{"compound": "Ag2InSe2S", "space_group": "#9", "system": "(010) surface plane, film thickness 18.7 Å", "method": "DFT-LDA", "remark": "doubtful: it includes the strain energy of another functional's geometry", "surface energy σ [J/m^2]": 0.57}
{"compound": "Ti5WGe2Si2", "space_group": "#65", "system": "(100) surface plane, film thickness 7.1 Å", "method": "rev-vdW-DF2", "remark": "doubtful: it includes the strain energy of another functional's geometry", "surface energy σ [J/m^2]": 1.95}
{"compound": "CuGa2AsTe2", "space_group": "#119", "system": "(100) surface plane, film thickness 8.3 Å", "method": "PET-MAD-S 1.6 (machine-learned potential)", "surface energy σ [J/m^2]": 0.49}
{"compound": "SrCuO6I", "space_group": "#149", "system": "(11-20) surface plane, film thickness 5.1 Å", "method": "r2SCAN+D4", "remark": "doubtful: it includes the strain energy of another functional's geometry", "surface energy σ [J/m^2]": 1.21}